Calculations on Sb replacing N in α-GaN (charge +2, spin 1, about C1 symmetry, nucleus: Ga with 3 N at 1.91 to 1.92 Å and 1 Sb at 2.44 Å, 2.44 Å from the atom with the most spin) with DD-PBE0 on HSE06 geometries (remark: the ground state is unsure; the isotropic part lacks core polarization) yield a ⁶⁹Ga isotropic hyperfine coupling of -36.8 MHz and a dipolar hyperfine coupling T(⁶⁹Ga) (A∥ = A$_{iso}$ + 2T) of 2.23 MHz.
Calculations on Mg replacing Zn complexed with a missing Zn atom in monoclinic InGaZnO$_4$ (space group P2/m, no. 10) (Ga and Zn ordered in rows, charge -1, spin 1/2, about C1 symmetry, nucleus: Ga with 5 O at 1.87 to 2.15 Å, 1.89 Å from the atom with the most spin) with HSE06 (remark: this charge is never the stable one; the isotropic part lacks core polarization) yield a ⁶⁹Ga isotropic hyperfine coupling of -96.1 MHz and a dipolar hyperfine coupling T(⁶⁹Ga) (A∥ = A$_{iso}$ + 2T) of -1.05 MHz.
Calculations on Ge on Ga's site next to a vacancy of Ga in beta-Ga2O3 (space group C2/m) (charge -1, spin 1/2, on the Ga site with 4 O at a mean 1.84 Å and the Ga site with 4 O at a mean 1.84 Å, about Cs symmetry, nucleus: Ga with 6 O at 1.91 to 2.05 Å, 2.05 Å from the atom with the most spin, mean of 2 alike) with r²SCAN on HSE06 geometries (remark: this charge is never the stable one; the isotropic part lacks core polarization; in a test radical the isotropic part was over 25% off the all-electron value) yield a ⁶⁹Ga isotropic hyperfine coupling of -89.2 MHz and a dipolar hyperfine coupling T(⁶⁹Ga) (A∥ = A$_{iso}$ + 2T) of 0.92 MHz.
With HSE06, we obtain for interstitial C in zinc-blende GaAs (space group F-43m) (charge +1, spin 1/2, about C2v symmetry, nucleus: Ga with 4 As at 2.44 to 2.45 Å, 6.21 Å from the atom with the most spin, mean of 2 alike) (remark: the isotropic part lacks core polarization) a ⁶⁹Ga isotropic hyperfine coupling of 10.5 MHz and a dipolar hyperfine coupling T(⁶⁹Ga) (A∥ = A$_{iso}$ + 2T) of 0.41 MHz.